Calculated properties

Hg2Mg2S3Se (R3m), under biaxial strain of -1% in the (11-20) plane by MACE-MPA-0 (machine-learned potential) -> volume 25.8 Å³ per atom
Al2In3P5 (Imm2) by GFN1-xTB (tight binding) -> volume 24.2 Å³ per atom